Computed values

| compound | case | method | remark | isotropic HFCC of niobium-93 [MHz] |
|---|---|---|---|---|
| m-hafnium oxide | vacancy–Nb complex (V$_{\mathrm{O}}$–Nb$_{\mathrm{Hf}}$), charge +2, spin 1/2, on the O site with 3 Hf at a mean 2.08 Å, about C1 symmetry, nucleus: Nb with 6 O at 1.92 to 2.24 Å, part of the defect and with the most spin | PBEsol on HSE06 geometries | transition-metal guests' couplings missed their lab check; much of the isotropic part may be the PAW potential's error; the PAW potential put a test molecule's isotropic part far off; the orbital term is left out, and may be large | 192 |